First-principles data

We ran HSE06 on Cr2SbTe6 in P-31m (remark: not the ground state) and found that its N(E) within ~0.2 eV of E_F is 0.377 states/eV per atom, its spin polarization near E_F is -12.78 % and its maximum local spin moment is 3.184 μ_B.
We ran r2SCAN on substitutional In on the Zn site (site 2 of 3) in SnY6Zn5 in C2/m (1 in 10) and found that its lattice parameter a is 8.851 Å, its unit-cell parameter b is 15.37 Å, its unit-cell edge length c is 5.116 Å, its mean dopant–neighbour distance over the 8 closest atoms is 3.186 Å and its volume change per atom is 1.393 %.
When a neutral Zr antisite on the Hf site in HfN2Sn2Zr3 in P3m1 (32-atom cell, from the pure elements) is calculated with PBEsol, the formation energy is -0.2 eV.
When a neutral S vacancy (site 4 of 4) in MoNbS8Zr2 in Imm2 (24-atom cell) is calculated with HSE12s, the N(E) within ~0.4 eV of E_F is 0.289 states/eV per atom.
We ran r2SCAN+D3(BJ) on a neutral O interstitial in Sn3SiO8 in Immm (36-atom cell, from the pure elements) and found that its formation energy is 2.2 eV.
When the (11-20) facet of BaFeIO6 in P312 (5.2 Å film) is calculated with HSE06 (remark: not the ground state; doubtful: the cell isn't fully relaxed), the magnetic moment per atom is 0.1 μ_B/atom.
When substitutional B on the Te site in 1T-PdTe2 (1 in 18) is calculated with HSE06, the ΔE_sub is 2.9 eV.
We ran rMGGAC on substitutional Al on the Si site in Li4Pt3Si in R32 (1 in 4) and found that its N(E) within ~0.4 eV of E_F is 0.251 states/eV per atom.